formula, space group, case, theory, remark, result
amorphous InGaZnO₄ surface carrying 6.9 × 10¹⁴ OH/cm², -, "band of the O-H stretch of hydrogen-bonded OH bonded to Ga and In (one mode per cell) at the reacting site before the step O-SiH3* + H2O → O-SiH2(OH)* + H2 (earlier: SiH3(NiPr2) binds at O-H and loses NiPr2 as HNiPr2), 1.2 nm² cell", rev-vdW-DF2, "such values missed their lab check in r2SCAN+rVV10; one small patch, and a learned potential made the glass", harmonic wavenumber 3215 cm-1
β-Si3N4(0001) with 6.0 NH2 and 6.0 NH per nm², -, "band of the symmetric C-H stretch of CH3 bonded to C (2 modes per cell) at the reacting site before the step N-Hf(NH2)(NEtMe)2* + NH3 → N-Hf(NH2)2(NEtMe)* + HNEtMe (earlier: Hf(NEtMe)4 binds at N-H and loses NEtMe as HNEtMe, then NH3 replaces the grafted group's NEtMe with NH2, releasing HNEtMe), 1.5 nm² cell", r2SCAN+rVV10, such values missed their lab check in r2SCAN+rVV10, harmonic wavenumber (intensity-weighted mean) 3002 cm-1; anharmonic wavenumber (Morse estimate) 2873 cm-1; harmonic wavenumber with D in place of H 2157 cm-1
gallium arsenide, -, "nearest-neighbor N_As–Va_As pair, charge +1, C1 symmetry, local vibrational mode: the 3rd highest of 3", PBEsol at r2SCAN's lattice, the cell may be too small, "harmonic wavenumber (64-site cell, one k-point) 390 cm-1"
amorphous SiO2 with 4.1 OH per nm², -, "band of the rock of CH3 bonded to C (mixed with the rock of CH3 bonded to N; the higher in wavenumber of 2 such; one mode per cell) at the reacting site before the step O-H* + (O)2Hf(NEtMe)2* → (O)3Hf(NEtMe)* + HNEtMe (earlier: Hf(NEtMe)4 binds at O-H and loses NEtMe as HNEtMe, then the grafted group loses NEtMe as HNEtMe to another O-H), 1.5 nm² cell", r2SCAN+rVV10, "such values missed their lab check in r2SCAN+rVV10; one small patch, and a learned potential made the glass", harmonic wavenumber 1076 cm-1
Ir(111) surface with a (2×2) overlayer of O in fcc hollows at 0.25 ML coverage, -, "band of the rock of CH3 bonded to Pt (mixed with the bend of CH bonded to two C and Pt; 6 modes per cell) at the reacting site after the step Pt(MeCp)Me3 → C9H15Pt* + H* (Pt(MeCp)Me3 dissociates at a C-H bond of the ring's methyl), 1.0 nm² cell", r2SCAN+rVV10, such values missed their lab check in r2SCAN+rVV10; the product may have lower forms, harmonic wavenumber (intensity-weighted mean) 871 cm-1; harmonic wavenumber with D in place of H 653 cm-1
Cl-terminated Si(100)-(2×1) (one Cl per dimer atom), -, "band of the Si-Cl stretch of Cl bonded to Si (the higher in wavenumber of 2 such; one mode per cell), 1.2 nm² cell", rev-vdW-DF2, -, harmonic wavenumber 567 cm-1
3C-silicon carbide, "F4̄3m, #216", "nearest-neighbor C_Si–Hᵢ pair, 3C polytype, charge +1, C3v symmetry, local vibrational mode: the highest of 4, mainly a stretch of C-H", HSE06 at r2SCAN's lattice, -, "harmonic wavenumber (90-site cell, one k-point) 3109 cm-1"
OH-terminated α-Al₂O₃(0001) with 15.3 bridging OH nm⁻², -, "band of the bend of CH bonded to two C and Hf (mixed with the C-C stretch of CH bonded to two C; C-C stretch of CH3 bonded to C; the 3rd highest in wavenumber of 8 such; one mode per cell) at the reacting site after the step O-H* + Hf(MeCp)2Me(OMe) → O-Hf(MeCp)2(OMe)* + CH4, 1.4 nm² cell", rev-vdW-DF2, such values missed their lab check in r2SCAN+rVV10; the product may have lower forms, harmonic wavenumber 1192 cm-1
C-type yttrium oxide, -, "nearest-neighbor N_O–Si_Y pair, charge -2, C1 symmetry, local vibrational mode: the highest of 3, mainly a stretch of Si-N", HSE06 at r2SCAN's lattice, "its lab check passed, but had no case like this", harmonic wavenumber 872 cm-1
"HfO₂(001) (monoclinic, hydroxylated, 7.6 bridging OH/nm²)", -, "band of the bend of OH bonded to two Hf (the 2nd highest in wavenumber of 5 such; 4 modes per cell) at the reacting site before the step O-H* + HfCl4 → O-HfCl3* + HCl, 1.1 nm² cell", GGA-PBEsol, such values missed their lab check in r2SCAN+rVV10, harmonic wavenumber (intensity-weighted mean) 661 cm-1
indium phosphide, -, "nearest-neighbor P_In–Va_In pair, charge -1, Cs symmetry, local vibrational mode: the highest of 10 found about its light atoms, mainly a stretch of P-P", r²SCAN, further local modes may be missing, "harmonic wavenumber 409 cm-1; harmonic wavenumber (64-site cell, one k-point) 416 cm-1"
zinc-blende GaP, F-43m, "N on P's site next to O on P's site, charge 0, Cs symmetry, local vibrational mode: the 4th highest of 5", r²SCAN, -, harmonic wavenumber 440 cm-1; harmonic wavenumber (¹⁸O in place of ¹⁶O at the defect's O) 419 cm-1
"Ge(100)-(2×1), with one SH and one H on each dimer, and every SH on the same side of the row", -, "band of the Ge-S stretch of S bonded to Ge and Mo (one mode per cell) at the reacting site after the step S-H* + MoO2Cl2 → S-MoO2Cl* + HCl, 1.3 nm² cell", r2SCAN+rVV10, the product may have lower forms, harmonic wavenumber 326 cm-1; harmonic wavenumber with D in place of H 326 cm-1
anatase titanium dioxide, -, "nearest-neighbor Y_Ti–Hᵢ pair, charge 0, C1 but nearly Cs symmetry, local vibrational mode: the 2nd highest of 2, a bend or wag of H across its bond to O", r²SCAN, -, harmonic wavenumber 944 cm-1; harmonic wavenumber (¹⁸O in place of ¹⁶O at an O 0.97 Å from the defect's H) 942 cm-1
Ru(0001) with no preadsorbed species, -, "band of the symmetric Ru-O stretch of O bonded to C and two Ru (mixed with the skeletal bend at Ru bonded to O and 9 Ru; one mode per cell) at the reacting site after the step OMe* → H2C=O* + H* (earlier: OMe is adsorbed alone), 1.0 nm² cell", GGA-PBEsol, such values missed their lab check in r2SCAN+rVV10; the product may have lower forms, harmonic wavenumber 431 cm-1
gallium nitride, -, "nearest-neighbor Si_Ga–Va_Ga pair, charge -2, C1 symmetry, local vibrational mode: the highest of 6 found about its light atoms, mainly a stretch of N-Si", r²SCAN, "the defect has a further local mode, which wasn't calculated", harmonic wavenumber 946 cm-1; harmonic wavenumber (³⁰Si in place of ²⁸Si at the defect's Si) 938 cm-1; harmonic wavenumber (¹⁵N in place of ¹⁴N at an N 1.69 Å from the defect's Si) 923 cm-1
rhombohedral perovskite lanthanum aluminate, -, "nearest-neighbor N_O–N_O pair, charge +1, C1 symmetry, local vibrational mode: the only one found about its light atoms, mainly a stretch of N-N", RPBE at r2SCAN's lattice, "its lab check passed, but had no case like this", harmonic wavenumber 998 cm-1
Mo(110) with no preadsorbed species, -, "band of the in-plane vibration of H bonded to three Mo (the lower in wavenumber of 2 such; one mode per cell) at the reacting site after the step NMe2* → MeN=CH2* + H* (earlier: NMe2 is adsorbed alone), 1.1 nm² cell", rev-vdW-DF2, such values missed their lab check in r2SCAN+rVV10; the product may have lower forms, harmonic wavenumber 714 cm-1
cubic indium oxide, -, "nearest-neighbor Al_In–N_O pair, charge 0, C1 symmetry, local vibrational mode: the highest of 3", r²SCAN, "its lab check passed, but had no case like this; may lie within the host's longitudinal optical band", harmonic wavenumber 638 cm-1
Rh(111) with no preadsorbed species, -, "band of the symmetric N-C stretch of CH3 bonded to N (one mode per cell) at the reacting site before the step NMe2* + H* → HNMe2 (earlier: HNMe2 dissociates at a bond to H), 1.0 nm² cell", GGA-PBEsol, such values missed their lab check in r2SCAN+rVV10, harmonic wavenumber 921 cm-1
clean Si₀.₇₅Ge₀.₂₅(001)-2×1, -, "band of the Si-H stretch of SiH bonded to three Si (one mode per cell) at the reacting site after the step PH3(g) → PH2* + H* (at the two atoms of one dimer (bare Si and bare Si)), 2.4 nm² cell", rev-vdW-DF2, the product may have lower forms, harmonic wavenumber 2084 cm-1
A-type lanthanum oxide, -, "nearest-neighbor Y_La–Hᵢ pair, charge -1, Cs symmetry, local vibrational mode: the highest of 4", r²SCAN, -, "harmonic wavenumber 1007 cm-1; harmonic wavenumber (70-site cell, one k-point) 1013 cm-1; harmonic wavenumber (D in place of the defect's H) 733 cm-1"
2H-WS2, P63/mmc, "vacancy of W next to interstitial H, 2H polytype, at the measured lattice, charge -2, Cs symmetry, local vibrational mode: the highest of 3, mainly a stretch of S-H", r²SCAN, -, harmonic wavenumber 2564 cm-1; harmonic wavenumber (D in place of the defect's H) 1840 cm-1; harmonic wavenumber (³⁴S in place of ³²S at an S 1.35 Å from the defect's H) 2562 cm-1
AlN(101̄0) surface with each top-layer Al capped by one OH and each top-layer N by one H, -, "band of the bend of NH bonded to three Al (the higher in wavenumber of 2 such; one mode per cell) at the reacting site after the step O-H* + HfCl4 → O-HfCl3* + HCl, 0.9 nm² cell", HSE06-D3(BJ), the product may have lower forms, harmonic wavenumber 1033 cm-1